DFT results

We ran CCSD(T)//ωB97X-D3(BJ) on cleavage of the CF<sub>3</sub>–O<sub>2</sub> bond in gas-phase CF<sub>3</sub>OO (parent molecule: trifluoromethylperoxyl radical) (remark: not checked against measurements) and found that its BDE(0 K) is 1.68 eV. We ran PBE0-D3(BJ)//ωB97X-D3(BJ) on the gas-phase dissociation In(iPr-fmd)2 → In(iPr-fmd) + iPr-fmd (iPr-fmd: N,N'-diisopropylformamidinato) (remark: not checked against measurements) and found that its BDE(0 K) is 1.50 eV. When the reaction PO<sub>2</sub>H(g) → P(O)H(g) + O(g) is calculated with ωB97M-V//ωB97X-D3(BJ) (remark: not checked against measurements), the BDE(0 K) is 5.72 eV. When the gas-phase dissociation GeCl2(PH3) → GeCl(PH3) + Cl is calculated with r2SCAN-D4//ωB97X-D3(BJ) (remark: not checked against measurements), the BDE(0 K) is 3.87 eV. We ran B2GP-PLYP-D3(BJ)//ωB97X-D3(BJ) on the gas-phase dissociation ZnEt(OSiMe3) → Zn(OSiMe3) + C2H5 (remark: not checked against measurements) and found that its BDE(0 K) is 2.94 eV. When the gas-phase dissociation MoSF3 → MoSF2 + F is calculated with PBE0-D3(BJ)//ωB97X-D3(BJ) (remark: not checked against measurements), the BDE(0 K) is 4.53 eV. We ran PBE0-D3(BJ)//ωB97X-D3(BJ) on the gas-phase dissociation HfCl(NMe2)3 → HfCl(NMe2)2 + NMe2 (remark: not checked against measurements) and found that its BDE(0 K) is 4.04 eV. We ran r2SCAN-D4//ωB97X-D3(BJ) on cleavage of the GaH–PH<sub>3</sub> bond in gas-phase GaH(PH<sub>3</sub>) (remark: not checked against measurements) and found that its BDE(0 K) is 0.32 eV. We ran ωB97M-V//ωB97X-D3(BJ) on the reaction SiHF<sub>2</sub>Br(g) → SiHFBr(g) + F(g) (remark: not checked against measurements) and found that its BDE(0 K) is 6.77 eV. We ran B2GP-PLYP-D3(BJ)//ωB97X-D3(BJ) on the gas-phase dissociation InH2(NHtBu) → InH(NHtBu) + H (remark: not checked against measurements) and found that its BDE(0 K) is 2.95 eV. We ran PBE0-D3(BJ)//ωB97X-D3(BJ) on the gas-phase dissociation ZrCpBr3 → ZrCpBr2 + Br (remark: not checked against measurements) and found that its BDE(0 K) is 4.02 eV. When the reaction TiCl<sub>3</sub>I(g) → TiCl<sub>3</sub>(g) + I(g) is calculated with ωB97M-V//ωB97X-D3(BJ) (remark: not checked against measurements; unsure, as CCSD(T) disagrees), the BDE(0 K) is 2.02 eV. We ran CCSD(T)//ωB97X-D3(BJ) on the reaction AlH<sub>2</sub>(PH<sub>3</sub>)(g) → AlH(PH<sub>3</sub>)(g) + H(g) (remark: not checked against measurements) and found that its BDE(0 K) is 2.38 eV. When the vapor-phase elimination of atomic Cl from AlCl3 to give AlCl2 is calculated with CCSD(T)//ωB97X-D3(BJ) (remark: not checked against measurements), the BDE(0 K) is 4.97 eV. We ran CCSD(T)//ωB97X-D3(BJ) on the reaction CoOF<sub>2</sub>(g) → CoOF(g) + F(g) (remark: not checked against measurements; some of this molecule's thresholds have a large triples correction) and found that its BDE(0 K) is 2.84 eV. We ran ωB97M-V//ωB97X-D3(BJ) on the gas-phase dissociation SiMeBr2 → SiMeBr + Br (remark: not checked against measurements) and found that its BDE(0 K) is 2.48 eV. We ran B2GP-PLYP-D3(BJ)//ωB97X-D3(BJ) on the gas-phase dissociation MoCpCl2 → MoCl2 + Cp (remark: not checked against measurements) and found that its BDE(0 K) is 3.96 eV. We ran PBE0-D3(BJ)//ωB97X-D3(BJ) on the reaction InHI(g) → InH(g) + I(g) (remark: not checked against measurements) and found that its BDE(0 K) is 1.74 eV. When the gas-phase dissociation GaCl2(NEtMe) → GaCl2 + NEtMe is calculated with ωB97M-V//ωB97X-D3(BJ) (remark: not checked against measurements), the BDE(0 K) is 3.10 eV. When the gas-phase dissociation IrCp(NCMe) → Ir(NCMe) + Cp (NCMe: acetonitrile) is calculated with r2SCAN-D4//ωB97X-D3(BJ) (remark: not checked against measurements), the BDE(0 K) is 3.51 eV. When cleavage of the Fe(CO)<sub>2</sub>–CO bond in gas-phase Fe(CO)<sub>3</sub> is calculated with CCSD(T)//ωB97X-D3(BJ) (remark: not checked against measurements; spin-contaminated), the BDE(0 K) is 1.37 eV. When the gas-phase dissociation ZnEt(SH) → ZnEt + SH is calculated with PBE0-D3(BJ)//ωB97X-D3(BJ) (remark: not checked against measurements), the BDE(0 K) is 3.59 eV. When the gas-phase dissociation pyridazine → C4H3N2 (SMILES [c]1ccnnc1) + H is calculated with ωB97M-V//ωB97X-D3(BJ) (remark: not checked against measurements), the BDE(0 K) is 4.82 eV. We ran ωB97M-V//ωB97X-D3(BJ) on the reaction TaO<sub>2</sub>Cl(g) → TaO<sub>2</sub>(g) + Cl(g) (remark: not checked against measurements) and found that its BDE(0 K) is 4.65 eV. We ran r2SCAN-D4//ωB97X-D3(BJ) on the gas-phase dissociation WO(NMe2) → W(NMe2) + O (remark: not checked against measurements) and found that its BDE(0 K) is 7.79 eV. We ran B2GP-PLYP-D3(BJ)//ωB97X-D3(BJ) on the gas-phase dissociation ReO2Me → Re(O)Me + O (remark: not checked against measurements) and found that its BDE(0 K) is 7.06 eV. When the gas-phase dissociation Al(nPr)Cl2 → AlCl2 + nPr is calculated with CCSD(T)//ωB97X-D3(BJ) (remark: not checked against measurements), the BDE(0 K) is 3.40 eV. When the gas-phase dissociation SiF3(OtBu) → SiF2(OtBu) + F is calculated with B2GP-PLYP-D3(BJ)//ωB97X-D3(BJ) (remark: not checked against measurements), the BDE(0 K) is 6.99 eV. When the gas-phase dissociation MoCpCl → MoCp + Cl is calculated with CCSD(T)//ωB97X-D3(BJ) (remark: not checked against measurements), the BDE(0 K) is 5.40 eV. We ran PBE0-D3(BJ)//ωB97X-D3(BJ) on the reaction ZrS(g) → Zr(g) + S(g) (remark: not checked against measurements; a ground state's spin is unsure; an atom's spin-orbit lowering may be too small) and found that its BDE(0 K) is 5.77 eV. We ran r2SCAN-D4//ωB97X-D3(BJ) on the gas-phase dissociation Si(O)Me2 → SiMe2 + O (remark: not checked against measurements) and found that its BDE(0 K) is 6.75 eV. When the gas-phase dissociation Sn(vinyl) → Sn + C2H3 is calculated with r2SCAN-D4//ωB97X-D3(BJ) (remark: not checked against measurements; an atom's spin-orbit lowering may be too small), the BDE(0 K) is 2.50 eV.